Calculated properties

| Formula | Space group | Theory | Total magnetic moment per atom [μB per atom] |
|---|---|---|---|
| Sc2RuIn | Fm-3m | r2SCAN meta-GGA | 0.00 |
| PtB | P3̄m1 | r2SCAN meta-GGA | 0.00 |